First-principles data

Calculations on Sc2TaB6 (space group P6/mmm) with DFT (r2SCAN) yield a net moment of 0.00 μB per atom.

With linear response in r2SCAN, we obtain for CoNi4Zn2Si8 (space group No. 119) (spin-orbit: if heavy) an electron-phonon coupling λ of 0.38.

With DFT (r2SCAN), we obtain for a (11-20)-oriented Si2B7P7 surface (space group No. 160) a surface energy of 1.97 J/m².

Calculations on Cd2GeSiAs4 (space group No. 82) with G0W0@r2SCAN, with spin-orbit coupling where it matters, averaged at 300 K, over all directions yield a mean hole mass by G0W0 of 0.28 mₑ.

Calculations on Ta2VMn3 (space group P-3m1) with DFT (r2SCAN) yield a volume of 13.3 Å³ per atom.

With DFT (r2SCAN), we obtain for Ba3ScGe (space group No. 129) a bulk modulus of 15 GPa.

Calculations on Na2AuP (space group C2/c) with hybrid DFT (HSE06) yield a net moment of 0.00 μB per atom.

Calculations on a (101)-oriented Cd3In4Al surface (space group No. 139) with r2SCAN+rVV10 yield a surface energy of 0.56 J/m².

With DFT (r2SCAN), we obtain for AgBiO2 (space group No. 11) a shear modulus of 17 GPa and a Young's modulus of 45 GPa.

With G0W0 with spin-orbit coupling, we obtain for KYCd2Te4 (space group P-3m1) a calculated band gap of 2.08 eV.

With DFT (r2SCAN), we obtain for Sr2CaHgB4O10 (space group No. 2) an energy of formation of -2.67 eV per atom.

With r2SCAN+rVV10, we obtain for a (101)-oriented CdHfN2 surface (space group No. 122) (remark: may be polar) a surface energy of 2.12 J/m².

Calculations on CsCl-type ScCo with DFT (r2SCAN) yield a bulk modulus of 101 GPa.

With DFT (r2SCAN), we obtain for CaY3O2N2 (space group No. 139) a volume of 14.2 Å³ per atom.

With r2SCAN+rVV10, we obtain for a (13-1)-oriented Cs6Ta5ReOCl4F30 surface (space group No. 1) a surface energy of 0.18 J/m².

Calculations on DyCuAu (space group I4mm) with DFT (PBEsol) (remark: 4f moments left out) yield a net moment of 0.00 μB per atom.